Calculated properties

product complex of the gas-phase ligand exchange Hf(N(CH3)2)4 + AlCl3 → Hf(N(CH3)2)3Cl + Al(N(CH3)2)Cl2, singlet spin state / PBE0-D3(BJ)//ωB97X-D3(BJ) (remark: not checked against measurements) / 298 K enthalpy referenced to the isolated reactants: -264.2 kJ mol⁻¹